DFT results

* BaTi4O9 (Pmmn), Cl on O's site, site 4e at 0.25 0.6 0.94: HSE06 (remark: further charges may be stable) emission width at 300 K (hole capture at charge 0) 0.67 eV
* orthorhombic HgP₂ (Pna2₁), selenium-on-phosphorus substitution, 4a position with (x, y, z) = (0.01, 0.73, 0.15): r2SCAN with HSE06 band edges emission width at 300 K (hole capture at charge -1) 0.39 eV